DFT results

Al8SbAs7 in F-43m, interstitial Ni, an ordered alloy | DD-RSH-CAM (remark: this charge state isn't settled) | shortest Ni–Al bond length, q = +2: 2.68 angstrom | shortest Ni–As bond length, q = +1: 2.39 angstrom